* PdAgAsO6 [P-31c, #163]: DFT (r2SCAN) bulk modulus B0 142 GPa
* Ga2La3Ge4 [C2/m, #12]: DFT (r2SCAN) C_abs/V of a small sphere in water (400–700 nm) 14 μm²/μm³, C_abs/V of a small sphere in water (700–1350 nm) 5.5 μm²/μm³